We ran PET-OMat-S (machine-learned potential) on a freestanding sheet of ordered NiGaS₂Br₀.₅Cl₁.₅ and found that its mixing energy relative to isostructural NiGaS₂Br₂ and NiGaS₂Cl₂ sheets is -4.881 meV atom⁻¹.

When a freestanding sheet of ordered NiGaS₂Br₁.₅Cl₀.₅ is calculated with LDA (remark: doubtful: it includes the strain energy of another functional's geometry), the mixing energy relative to isostructural NiGaS₂Br₂ and NiGaS₂Cl₂ sheets is 3.610 meV atom⁻¹.

We ran LDA on a sheet of NiGaS2BrCl (remark: doubtful: it includes the strain energy of another functional's geometry) and found that its mixing energy relative to isostructural NiGaS₂Br₂ and NiGaS₂Cl₂ sheets is -1.701 meV atom⁻¹.